Task: estimate the MACE-MPA-0 (machine-learned potential) result for GeTi2SnO8 (space group R3m) (remark: doubtful: the cell and its end members may not have kept one structure).
Answer: alloy formation enthalpy from the R3m parent compounds GeTi$_3$O$_8$ and GeSn$_3$O$_8$ -12.07 meV per atom